- α-cristobalite SiO2(101) with 4.9 single silanols per nm², O atom (in C3H11HfO6Ti; bonded to Ti and Hf; accepting an H bond from O) of the adsorbed product of the step Hf-O-H* + Ti(OMe)4 → Hf-O-Ti(OMe)3* + MeOH (earlier: HfCl4 binds at O-H and loses Cl as HCl, then H2O replaces the grafted group's Cl with OH, releasing HCl (three times)), coverage 0.61 per nm²: r2SCAN ΔSCF on r2SCAN+rVV10 geometries (remark: its lab check passed, but had no case like this; the product may have lower forms) O 1s BE (vs. E_vac of the adsorbate-free surface, one-point calibration to experiment) 536.14 eV, O 1s relative binding energy (substrate line set to zero) -1.83 eV, initial-state term of ΔE_B(O 1s) relative to the substrate line -0.54 eV, core-hole screening contribution to the O 1s BE shift relative to the substrate signal -1.29 eV